DFT results

[ωB97M-V/SMD//B3LYP-D4 with no outer waters] aqueous [La(C3H2O4)(H2O)8]⁺, capped square antiprismatic, singlet, ligand bound by 1 carboxyl O; ligand, in any protonation state: malonate: Wiberg bond order from La to the ligand's carboxyl O = 0.31, lowest Wiberg bond order from La to water = 0.22, highest Wiberg bond order from La to water = 0.26